Compound  Symmetry  System  lab value  Functional  Result
BiCdO2Br  P21/m  -  -  r²SCAN + spin-orbit coupling  valence-band spin splitting 0.00 meV; linear-in-k valence-band spin-splitting parameter 0.00 eV Å; conduction-electron spin splitting 0.00 meV; spin-splitting coefficient α for conduction electrons 0.00 eV Å
SiO2  Pna21  -  SiO2 (amorphous): electron mass 0.5 m_e (film, tunnelling effective mass, thermally grown thin oxide, Fowler-Nordheim tunnelling)  r2SCAN  electron effective mass m* 0.55 m_e
NaSbSe2  C2/c  -  -  r²SCAN+rVV10  electron effective mass m* 0.27 m_e
Rb3Hg2Cl7  I4/mmm  -  -  r²SCAN+rVV10  minimum mercury–chlorine bond distance d_min 2.57 Å; minimum rubidium–chlorine bond distance d_min 3.22 Å
NaBaYBr6  P-31c  -  -  r²SCAN+rVV10  V_zz(Na) 0.043 ×10²¹ V/m²; η of the EFG at Na 0.00; magnitude of the Na quadrupole coupling constant 0.108 MHz; position of the highest-frequency peak in the sodium NQR spectrum 0.054 MHz; V_zz(Ba) 0.69 ×10²¹ V/m²; η of the EFG at Ba 0.00
C20H16Cl2N2O4Zn2  P-1  -  -  r²SCAN+rVV10  minimum hydrogen–carbon bond distance d_min 1.08 Å; minimum carbon–oxygen bond distance d_min 1.27 Å; minimum nitrogen–carbon bond distance d_min 1.34 Å; C–C nearest-neighbor distance 1.38 Å; minimum zinc–oxygen bond distance d_min 1.96 Å; minimum zinc–chlorine bond distance d_min 2.21 Å
Ag2ZnIn  P4/mmm  -  -  r2SCAN  plasma energy 7.43 eV; Fermi-surface rms average of v_F 13.6 ×10⁵ m/s; ρ_0λ product 12.8 ×10⁻¹⁶ Ω m²; minimum plasma energy ħω_p 6.24 eV; largest intraband plasma frequency 7.95 eV; best-axis ρλ 11.5 ×10⁻¹⁶ Ω m²
Rb2Pb(SeO3)2  R-3m  -  -  r²SCAN shifted to the HSE06 gap + spin-orbit coupling  refractive index in the long-wavelength limit 1.85; optical dielectric constant 3.42; index of refraction at 589 nm 1.89; long-wavelength birefringence 0.121; birefringence value (Δn) at λ = 589 nm 0.132; Abbe number (ν_d) 26
In2Si2O7  C2/m  -  -  HSE06  calculated minimum vertical gap between the valence and conduction bands 4.79 eV; calculated E_g^SOC 4.72 eV
La2Zn4Ga3Si  P-4m2  -  -  r2SCAN  plasma energy 3.83 eV; Fermi-surface rms average of v_F 6.19 ×10⁵ m/s; ρ_0λ product 22.4 ×10⁻¹⁶ Ω m²; minimum plasma energy ħω_p 3.10 eV; largest intraband plasma frequency 4.14 eV; best-axis ρλ 19.7 ×10⁻¹⁶ Ω m²
Bi6SeO12  R-3  -  -  r2SCAN  r2SCAN E_g w/o SOC 2.29 eV
HfNiIrGa  I-4m2  193Ir Mössbauer spectrum  -  r2SCAN  δ_IS (Ir, rel. to Ir metal) 0.54 mm/s
SrCaNF  R3m  -  -  r2SCAN  electron DOS effective mass 0.43 m_e; electron effective density of states (Nc) at 300 K 7e+18 per cm³; energy separation to the next conduction band 2.68 eV; m_h* 5.6 m_e; valence-band density-of-states effective mass 26 m_e; N_v at 300 K 3.3e+21 per cm³
InGeF3  P21/m  -  -  r²SCAN+rVV10  electron effective mass along [010] 0.43 m_e; electron effective mass in a direction tilted 18 degrees from the perpendicular to the ab plane 1.3 m_e; electron effective mass at 18° from the a axis 2.8 m_e
Pd8Ag2Al  C2/m  -  -  r2SCAN  L* value 83; color coordinate a* 0.00; CIELAB yellow-blue coordinate b* 4; C* value in CIELAB color space 4
Pd6Si5  P21/m  -  -  r2SCAN  E_form -0.53 eV/atom